First-principles data

Task: estimate the vdW-DF-cx result for the (11-20) F6 Sr1 V1 Zn1 surface [P312] (10.8 Å thick).
Answer: net moment 0.3 μB per atom

Q: What does optB88-vdW give for AuNi5Te8 [I-4m2]?
A: The density of states within about 0.4 eV of the Fermi level is 0.635 states/eV per atom.

Q: What does SOGGA give for sodium at the ruthenium position (Na_{Ru}) in O2 Ru1 [P42/mnm] (1 out of 8)?
A: The density of states within about 0.4 eV of the Fermi level is 0.558 states/eV per atom.

Q: What does HSEsol give for the (100) As1 La1 N1 Ru1 surface [P4/nmm] (4.0 Å thick) (remark: doubtful: it includes the strain energy of another functional's geometry)?
A: The surface energy is 1.4 J/m².

Q: What does vdW-DF-C09 give for the (311) surface of Pd [Fm-3m] (3.5 Å film)?
A: The density of states within about 0.2 eV of the Fermi level is 2.054 states/eV per atom.

Q: What does HSE06 give for the (10-10) Ge2 Pd6 Sb1 surface [P-62m] (18.5 Å thick)?
A: The calculated band gap is 0.0 eV.

Task: estimate the r2SCAN result for the (11-20) Cu1 Ni1 Ta1 surface [P-6m2] (4.1 Å thick).
Answer: work function 4.6 eV

Task: estimate the HSE06 result for the (110) Cu1 Fe1 Pd2 surface [P4/mmm] (3.8 Å thick).
Answer: calculated band gap 0.0 eV

Q: What does HISS give for YNiZn11 [P-1]?
A: The density of states within about 0.4 eV of the Fermi level is 0.286 states/eV per atom.

Q: What does PBEsol+DMFT give for Ge2 Mn1 Te4 [R-3m]?
A: The largest lasting moment of a d shell in the paramagnet is 3.592 μB and the largest instantaneous moment of a d shell is 3.744 μB.

Q: What does r²SCAN+D3(BJ)-ATM give for a neutral As vacancy (site 3 of 6) in In5AlAs6 [Pm] (24-atom cell, from the pure elements) (remark: doubtful: it includes the strain energy of another functional's geometry)?
A: The defect formation energy is 2.9 eV.

Task: estimate the HISS result for Br substituting for S (site 5 of 7) in Zr2Sn2S7Se [P3m1] (3.57% Br) (remark: doubtful).
Answer: net spin moment of the cell 0.500 μB and largest spin moment on one atom 0.051 μB

Task: estimate the PBEsol result for Ga substituting for Sn in Sr2Ni4SnAs3 [P-4m2] (1 in 4).
Answer: substitution energy -0.3 eV

Q: What does LDA give for a 2D sheet of In2 Se3 Zr1 [P21/m] (2L)?
A: The ionization potential is 4.2 eV.

Task: estimate the r2SCAN result for the (110) Co4 Ni1 Pd1 surface [Amm2] (5.4 Å thick).
Answer: work function 4.5 eV

Q: What does HSE12 give for the (100) N2 Ti1 V2 W1 surface [Imm2] (5.9 Å thick)?
A: The density of states within about 0.2 eV of the Fermi level is 0.388 states/eV per atom.

Q: What does HSE06 give for Nb2 O8 Sc1 Y1 [I-4]?
A: The median energy of the optical transitions is 9.437 eV.

Task: estimate the LDA result for CrB [Cmcm].
Answer: density of states within about 0.2 eV of the Fermi level 0.666 states/eV per atom and mean Fermi velocity 3.440 10⁵ m/s

Q: What does r²SCAN+rVV10 give for Mo1 Se8 V1 W2 [P2]?
A: The energy of formation is -0.6 eV per atom.

Q: What does TASK give for Cl2 H3 Rb5 [C2/m] (remark: doubtful)?
A: The hole mass (harmonic mean over directions) is 5.482 m_e.

Q: What does LDA give for indium at the aluminum position (In_{Al}) (site 1 of 6) in Al6 Cu3 Ru1 [P3m1] (1 out of 18)?
A: The density of states within about 0.4 eV of the Fermi level is 0.217 states/eV per atom.

Task: estimate the PET-MAD-S 1.6 (machine-learned potential) result for Sb substituting for Bi in Zr4Bi3 [I-43d] (1 in 12).
Answer: substitution energy -0.9 eV

Task: estimate the r2SCAN result for the (010) O4 Sr1 Te1 surface [P2/c] (12.1 Å thick).
Answer: electron affinity 3.2 eV

Q: What does AM05 give for Cs2 K2 O4 Os1 [C2/m]?
A: The largest spin moment on one atom is 1.212 μB.

Task: estimate the r²SCAN+D3(BJ)-ATM result for Rb2Na3Br5 [C2/m].
Answer: volume 32 Å³ per atom

Q: What does HSE06 give for Cd substituting for Ag (site 4 of 4) in Sr2Ag5Al3 [C222] (1 in 15)?
A: The substitution energy is -0.1 eV.

Q: What does HSE06 give for the (10-11) Sn4 Ti7 surface [R-3m] (14.3 Å thick)?
A: The calculated band gap is 0.0 eV.

Q: What does r²SCAN+D3(BJ) give for a neutral O interstitial in NbWV2S8 [P3m1] (36-atom cell)?
A: The largest shift of a host atom is 0.834 Å.

Q: What does r2SCAN give for Ti substituting for Hf in Hf2CrB6 [P-31m] (1 in 6)?
A: The density of states within about 0.4 eV of the Fermi level is 0.203 states/eV per atom, the spin polarisation near the Fermi level is 54.20 %, the net spin moment of the cell is 6.577 μB and the largest spin moment on one atom is 2.352 μB.

Q: What does HSE03 give for antimony at the tellurium position (Sb_{Te}) (site 6 of 6) in Hf1 Mo3 Se2 Te6 [P3m1] (1 out of 24)?
A: The density of states within about 0.4 eV of the Fermi level is 0.180 states/eV per atom.

Task: estimate the LDA result for a neutral Li vacancy in KLi6BiO6 [R-3m] (28-atom cell).
Answer: net spin moment of the cell 0.926 μB and largest spin moment on one atom 0.135 μB

Q: What does r2SCAN give for a neutral mercury vacancy (V_{Hg}) in F6 Hg1 Rh1 [R-3] (periodic cell with 32 atoms)?
A: The calculated widest gap near the Fermi level is 1.227 eV and the calculated gap between filled and empty levels is 0.016 eV.